formula & symmetry & case & theory & result \\
\hline
KAu3S2 & C2/m & -1.5% biaxial strain in the (001) plane & HSE06@PBE & theoretical lowest direct band-gap energy E_dir 2.091 eV \\
BiNbTe5 & Pm & on the lattice of TaNbTe5 & GGA-PBEsol & average DOS within approximately ±0.2 eV of the Fermi level 0.738 states/eV per atom \\
SiGe5Sb8 & Pm & - & PET-OMat-S (machine-learned potential) & lowest optical-branch frequency at the BZ center (negative for an imaginary mode) -58.44 1/cm \\
VHf2NbC4 & Pmmm & - & r²SCAN & a 3.182 Å; unit-cell edge length b 4.479 Å; lattice constant c 6.353 Å; mass density 10.07 g/cm³; mean nearest-neighbour (NN) spacing 2.227 Å; distance from vanadium to the closest atom in its first coordination shell 2.216 Å \\